GaN (hexagonal, P63mc) with 6.25% Mg occupancy on the Ga site (2.7×10²¹ cm⁻³), periodic dopants in the neutral charge state, lattice vectors of the r2SCAN-relaxed undoped host, spin-orbit effects omitted by r2SCAN meta-GGA (remark: not checked against measurements) → shift of the valence band edge on doping (aligned at the host's cores) 0.102 eV, spectral weight kept by the valence band edge 82 %, share of the valence band edge on Mg 1.1 %, spin splitting of the valence band edge (minority minus majority) 0.116 eV, shift of the conduction band edge on doping (aligned at the host's cores) 0.181 eV, spectral weight kept by the conduction band edge 97 %